Computed values

crystal  symmetry  case  functional  result
Al2SeSBrCl  Pm  1 + 1 superlattice  PET-OMAD-S+D3(BJ) (machine-learned potential)  bulk modulus 28 GPa
Ba2MgCu3Sb2P2  Pmm2  1 + 1 superlattice  PET-OMAD-S (machine-learned potential)  formation energy -0.56 eV per atom
YLu  P-3m1  2 + 2 superlattice  r2SCAN  calculated band gap 0.00 eV
In4PN2Sb  I-4  -  MACE-MPA-0 (machine-learned potential)  volume 22.1 Å³ per atom